Simulation summary

compound; case; method; remark; result
α-cristobalite SiO2(101) with 4.9 × 10¹⁴ NH2 cm⁻²; "etch step (*O)SiF3 + HF(g) + H2O(g) → *OH + H2O(g) + SiF4(g) (HF breaking the last Si-O back bond, with H2O as the proton's relay; once the site has reacted with 2 HF), in-plane cell area of 1.63 nm²"; HSE06-D3(BJ)//r2SCAN+rVV10; "r2SCAN+rVV10 missed its lab check on barriers; a higher saddle may lie on the way; a lower path may exist; the saddle covers only a later part of the step; the surface is metastable, as it has a lower form"; ETS (relative to separated reactants) -0.26 eV
Hf2Si2O5N2 glass; reaction Si-O + H2 → Si-H + H-O of one molecule with one Si-O bond, at one 1.59 Å bond picked as typical, with the attacked Si bonded to 2 O and 2 N, and the leaving O to 1 Si and 1 Hf at an angle of 171° to the bond; PBE0-D3(BJ) on r2SCAN+rVV10 geometries; "barely checked against measurements; a learned potential made the glass; other bonds change too; probably about 0.2 eV too low, to judge by coupled cluster on molecules; the search is unsure in glasses with a metal; the attacked bond doesn't fully break"; "transition-state energy relative to the gas-phase molecule and pristine glass 2.30 eV; Ea (from the molecule's lowest state next to the bond) 2.61 eV"
GeSe2 glass; reaction Ge-Se + HCl → Ge-Cl + H-Se of one molecule with one Ge-Se bond, for one 2.4 Å Ge–Se bond selected for low product energy, attacked Ge coordinated by 4 Se, leaving Se by 2 Ge, Ge–Se–Ge angle 79°; rev-vdW-DF2 on r2SCAN+rVV10 geometries; "barely checked against measurements; a learned potential made the glass; probably about 0.2 eV too low, to judge by coupled cluster on molecules; the highest of 3 saddles"; "transition-state energy relative to the gas-phase molecule and pristine glass 0.33 eV; Ea (from the molecule's lowest state next to the bond) 0.76 eV"
LaAlO3 glass; reaction La-O + CH3OH → La-OCH3 + H-O of one molecule with one La-O bond, mean of representative bonds, n = 3; r2SCAN+rVV10; "barely checked against measurements; a learned potential made the glass; probably about 0.2 eV too low, to judge by coupled cluster on molecules; the search is unsure in glasses with a metal; many such bonds gave no path; at some sites the attacked bond doesn't fully break; a higher saddle may lie on the way; at some sites it includes a lasting rearrangement of the glass"; transition-state energy relative to the gas-phase molecule and pristine glass 2.23 eV